## orthorhombic HfAgAu₇ intermetallic in Fmm2
MACE-MPA-0 (machine-learned potential) results
energy of formation: -0.19 eV/atom

## tetragonal BaMgAu intermetallic in P4/nmm, (101) face, 11.9 Å slab
HSEsol results
work function: 3.33 eV

## tetragonal GeS₂ in P4₂/nmc, Sn_S, 1 out of 16
PBEsol+D3 results
remark: doubtful: it includes the strain energy of another functional's geometry
substitution energy: 1.19 eV

## Sr2Ca2Bi2S in I4/mmm, (100) surface, 7.8 Å film
WC results
work function: 2.63 eV

## Hf3Sn2S5Se5 in P3m1, neutral Se vacancy (site 3 of 5), 45-atom cell
r²SCAN+rVV10 results
remark: doubtful: the moment doesn't fit the electron count, so bands are partly filled on this k-mesh
computed widest gap near the Fermi level: 0.250 eV
computed gap between filled and empty levels: 0.000 eV

## hexagonal AuInBi intermetallic in P6₃mc, (112̄0) face, 9.0 Å slab
HSE results
remark: doubtful: it includes the strain energy of another functional's geometry
surface energy: 0.28 J/m2

## La2LuScO6 in P-6m2
DD-PBE0 results
computed widest gap near the Fermi level: 5.616 eV
computed gap between filled and empty levels: 5.616 eV

## MgEr2 in I4/mmm
HISS results
density of states within about 0.2 eV of the Fermi level: 0.757 states/eV per atom
spin polarisation near the Fermi level: -24.01 %
largest spin moment on one atom: 2.809 μB

## monoclinic Ni₃Bi₂Te₂ (nickel bismuth telluride) in C2/m, (001) face, 11.5 Å slab
r²SCAN+rVV10 results
work function: 4.41 eV

## trigonal In₃AlAs₄ (indium aluminum arsenide) in P3m1, (112̄0) face, 6.3 Å slab
GGA-PBEsol results
electron affinity: 4.35 eV

## monoclinic Au₃Sn₂Bi intermetallic in P2₁/m
r²SCAN+SOC results
remark: doubtful: it includes the strain energy of another functional's geometry
energy of formation: -0.04 eV/atom

## tetragonal Co₂CaBP in I4mm
optB88-vdW results
density of states within about 0.4 eV of the Fermi level: 0.451 states/eV per atom

## Sc3Pd2Zn7 in C2/m, Ni substituting for Pd, 1 in 6
r²SCAN results
lattice constant a: 8.930 Å
lattice constant b: 5.154 Å
lattice constant c: 8.919 Å
mean distance from the doped site to its 6 nearest neighbours: 2.535 Å
change in volume per atom: -0.842 %

## tetragonal Mg₅GaSn intermetallic in P4/mmm, In_Ga, 1 out of 8
DFT-LDA results
remark: doubtful
density of states within about 0.4 eV of the Fermi level: 0.284 states/eV per atom

## In₄Se₃S, nanosheet
HSE03 results
remark: doubtful
electron affinity: 4.20 eV

## SnGe3Se3Te in R3m, (11-20) surface, 10.1 Å film
r²SCAN results
ionization energy: 4.97 eV

## Sc5CoAg4 in P4/mmm
GGA-PBEsol results
net moment: 0.04 μB/atom

## triclinic Ti₂Ru₅Al₃ intermetallic in P1̄, Cd_Al (site 1 of 2), 1 out of 9
HSE results
density of states within about 0.4 eV of the Fermi level: 0.400 states/eV per atom

## Mn₂Co₄Ga₂C (manganese cobalt gallium carbide), (101)-oriented film, ~8 Å thick, indexed on the ordered crystal's axes, outermost Co replaced by Fe
PBEsol+DMFT results
largest lasting moment of a d shell in the paramagnet: 3.126 μB
largest instantaneous moment of a d shell: 3.384 μB

## orthorhombic NbPtSi (niobium platinum silicide) in Pnma, Co_Pt, 1 out of 8
HSE results
density of states within about 0.4 eV of the Fermi level: 0.397 states/eV per atom

## orthorhombic Zr₃N₂ (zirconium nitride) in Immm
r²SCAN results
volume: 14.7 Å³/atom

## YZr5N6 in C2/m, (010) surface, 4.9 Å film
GGA-PBEsol results
surface energy: 3.22 J/m2

## tetragonal CaPd₄In₂ intermetallic in I4/mcm, (101) face, 11.6 Å slab
HISS results
computed band gap: 0.00 eV

## rhombohedral Ti₂WMoC₄ (titanium tungsten molybdenum carbide) in R3m, (112̄0) face, 7.6 Å slab
r²SCAN+rVV10+SOC results
work function: 4.05 eV